First-principles data

HSE06-D3(BJ) on r2SCAN+rVV10 geometries predicts that a bilayer of PtSSe (S-Pt-Se from the bottom) on H-MoTe2 midway between AbA BaC and AbA CbA stacking (site order bottom to top, uppercase = anion, coherently strained layers) (remark: not checked against measurements; sensitive to the layer spacing, which this method didn't relax) has a stacking energy relative to AbA BaC of 33.72 meV per unit cell.
rev-vdW-DF2 in Quantum ESPRESSO on VASP's geometries predicts that an antiparallel bilayer of SnS2 on H-MoTe2 midway between AbA BaC and AbA CbA stacking (site order bottom to top, uppercase = anion, coherently strained layers) (remark: not checked against measurements; rough, as the gap is nearly or fully closed; sensitive to the choice of valence shells) has a stacking energy relative to AbA BaC of 23.05 meV per unit cell.